Substitutional C on the Ga site at the As core of the Lomer edge dislocation in GaAs (space group F4̄3m, cubic) (Burgers vector 1/2⟨110⟩, line along ⟨110⟩, glide plane (001), core structure: 5/7 ring, one defect per 16.0 Å of line) was studied in r2SCAN (remark: the crystal between the cell's cores is strongly sheared), where its shortest interatomic distance from C in the bulk crystal (charge state +1) equals 2.11 Å and its Löwdin atomic charge on C in the bulk (q = +1) equals -0.46 e.
Carbon on the aluminum sublattice at a threading edge dislocation with b = 1/3⟨11-20⟩ in AlN (space group P6₃mc, hexagonal) (Burgers vector 1/3⟨11-20⟩, line along [0001], glide plane (1-100), core structure: 4 ring, one defect per 10.0 Å of line) was studied in r2SCAN, where its nearest-neighbor distance of C at the dislocation core, charge state +1 equals 1.31 Å, its Löwdin Q(C), core site, charge state +1 equals 0.44 e, its lowest-energy site to core center distance (q = +1) equals 2.6 Å and its excess Voronoi cell volume in the defect-free core at its preferred segregation site (charge state +1) equals -0.8 %.